At the r²SCAN level, MoAs2 in C2/m, monoclinic shows a shortest center-to-vertex distance in the Mo coordination polyhedron of 2.578 Å and a maximum first-shell Mo–neighbour separation r_max of 3.325 Å. At the r²SCAN level, MoInO4F in C2/m, monoclinic shows a shortest center-to-vertex distance in the Mo coordination polyhedron of 1.760 Å and a maximum first-shell Mo–neighbour separation r_max of 1.766 Å. According to r²SCAN, TiTa4Mo in C2/m has a shortest center-to-vertex distance in the Mo coordination polyhedron of 2.729 Å and a maximum first-shell Mo–neighbour separation r_max of 2.812 Å.